crystal	case	theory	remark	result
pristine Cu₂O (111) facet	C atom (bonded to H, 2 C and Hf; one of 5 alike) of intact adsorbed HfCp(NMe2)3, adsorption density 0.81 nm⁻²	HSE06 ΔSCF on r²SCAN+rVV10 geometries	not checked against measurements; another termination may be more stable; the surface is metastable, as it has a lower form; partly dissociated, with a bond stretched by over 18%; less sure, as electrons probably drifted into a level that the hole pulls down	C 1s BE shift from gas-phase CpHf(NMe2)3 (reference atom: C bonded to H, 2 C and Hf) 0.31 eV
clean Pt(111) surface	C atom (in C2H5Zn; bonded to 3 H and C) of the adsorbed product of the step ZnEt2 → ZnEt* + Et*, adsorption density 0.94 nm⁻²	PBEsol ΔSCF on r²SCAN+rVV10 geometries	not checked against measurements; the program warned about the relaxation's electronic state; the product may have lower forms	ΔBE (C 1s, adsorbate-free surface WF added) vs. C bonded to 3 H and C in DEZn gas -0.90 eV
clean Mo(110) surface	C atom (in CH3Al; bonded to 3 H and Al) of reacted AlMeCl2 (split into CH3Al (on Mo) and 2 × Cl (on Mo)), adsorption density 0.89 nm⁻²	r²SCAN ΔSCF on r²SCAN+rVV10 geometries	not checked against measurements; other products may be lower; a charge-transfer final state, so the main line may lie higher	core-level C 1s binding-energy shift (relative to C bonded to 3 H and Al in gaseous AlMeCl2, after adding the adsorbate-free surface's work function) -2.38 eV; final-state (screening) part of the C 1s shift (relative to C bonded to 3 H and Al in gaseous AlMeCl2, after adding the adsorbate-free surface's work function) -2.08 eV
(2×2)-O/Ru(0001) (0.25 ML, hcp hollow)	C atom (bonded to 3 H and C; 2.8 Å above the adsorbate-free surface's top heavy atom; one of 2 alike) of intact adsorbed Mo(NtBu)2(NMe2)2, adsorption density 0.57 nm⁻²	r²SCAN ΔSCF on r²SCAN+rVV10 geometries	not checked against measurements	core-level C 1s binding-energy shift (relative to C bonded to 3 H and C in gaseous Mo(NtBu)2(NMe2)2, after adding the adsorbate-free surface's work function) -0.20 eV; initial-state part of the C 1s shift (relative to C bonded to 3 H and C in gaseous Mo(NtBu)2(NMe2)2, after adding the adsorbate-free surface's work function) 1.34 eV; final-state (screening) part of the C 1s shift (relative to C bonded to 3 H and C in gaseous Mo(NtBu)2(NMe2)2, after adding the adsorbate-free surface's work function) -1.54 eV
hydroxylated α-Al₂O₃(0001) surface with 15.3 bridging OH groups per nm²	C atom (bonded to 3 H and O; one of 3 alike) of intact adsorbed Al(OMe)3, adsorption density 0.73 nm⁻²	r²SCAN ΔSCF on r²SCAN+rVV10 geometries	not checked against measurements	core-level C 1s binding-energy shift (relative to C bonded to 3 H and O in gaseous Al(OMe)3) -1.17 eV; initial-state part of the C 1s shift (relative to C bonded to 3 H and O in gaseous Al(OMe)3) -0.34 eV; final-state (screening) part of the C 1s shift (relative to C bonded to 3 H and O in gaseous Al(OMe)3) -0.83 eV
pristine (010) facet of Pnma NiSi (smallest lattice constant b)	C atom (bonded to H, 2 C and Zr; one of 5 alike) of intact adsorbed ZrCp(NMe2)3, adsorption density 0.44 nm⁻²	PBEsol ΔSCF on r²SCAN+rVV10 geometries	not checked against measurements; the thin slab distorts; the surface is metastable, as it has a lower form; partly dissociated, with a bond stretched by over 18%; a charge-transfer final state, so the main line may lie higher	core-level C 1s binding-energy shift (relative to C bonded to H, 2 C and Zr in gaseous ZrCp(NMe2)3, after adding the adsorbate-free surface's work function) -0.26 eV
clean wurtzite ZnO(101̄0)	C atom (in C9H21O3Ti; bonded to H, O and 2 C; C-O 1.42 Å, C-C 1.52 Å) of the adsorbed product of the step Ti(OiPr)4 → Ti(OiPr)3* + OiPr*, adsorption density 0.75 nm⁻²	PBEsol ΔSCF on r²SCAN+rVV10 geometries	not checked against measurements; the product may have lower forms	core-level C 1s binding-energy shift (relative to C bonded to H, O and 2 C in gaseous Ti(OiPr)4) 0.57 eV
pristine p(2×2)-reconstructed Si(100) with buckled dimers	C atom (bonded to 2 H, N and C; C-N 1.46 Å, C-C 1.53 Å; one of 2 alike) of intact adsorbed Zr(NEtMe)4, adsorption density 0.42 nm⁻²	PBEsol ΔSCF on r²SCAN+rVV10 geometries	not checked against measurements; partly dissociated, with a bond stretched by over 18%	ΔEB(C 1s) relative to gas-phase tetrakis(ethylmethylamino)zirconium (C bonded to 2 H, N and C) -0.19 eV
pristine TiN (100) facet	C atom (in CH3AlCl; bonded to 3 H and Al) of the adsorbed product of the step AlMe2Cl → AlMeCl* + Me*, adsorption density 0.86 nm⁻²	PBEsol ΔSCF on r²SCAN+rVV10 geometries	not checked against measurements; the program warned about the relaxation's electronic state; the product may have lower forms	ΔBE(C 1s) vs. C bonded to 3 H and Al in AlMe2Cl(g) (adsorbate-free surface work function added) -2.87 eV
O-covered Ir(111) (0.25 ML, fcc sites, 2×2)	C atom (in CO; bonded to O, and to Ir of the surface) of reacted Cr(CO)6 (split into C4CrO4 (on Ir), CO2 (with O from the slab, with no bond to the surface) and CO (on Ir)), adsorption density 0.98 nm⁻²	RPBE ΔSCF on r²SCAN+rVV10 geometries	not checked against measurements; other products may be lower	C 1s CLS with the bare substrate's work function added, vs. gaseous Cr(CO)₆ (C site bonded to O and Cr) -1.81 eV
(101) face of alpha-cristobalite SiO₂ carrying 4.9 hydroxyls per square nanometre as single silanols	C atom (in CH4Al; bonded to 3 H and Al) of the adsorbed product of the step O-AlMe(OiPr)* → O-AlHMe* + Me2C=O (earlier: AlMe2(OiPr) monomer binds at O-H and loses Me as CH4), adsorption density 0.61 nm⁻²	PBEsol ΔSCF on r²SCAN+rVV10 geometries	not checked against measurements; the product may have lower forms	C 1s core-level shift with respect to C bound to 3 H and Al in gaseous dimethylaluminum isopropoxide -0.66 eV
clean W(110) surface	C atom (in C4H10AlO; bonded to 3 H and C; one of 2 alike) of the adsorbed product of the step AlMe2(OiPr) → AlMe(OiPr)* + Me*, adsorption density 0.88 nm⁻²	RPBE ΔSCF on r²SCAN+rVV10 geometries	not checked against measurements; the product may have lower forms	core-level C 1s binding-energy shift (relative to C bonded to 3 H and C in gaseous AlMe2(OiPr), after adding the adsorbate-free surface's work function) -0.57 eV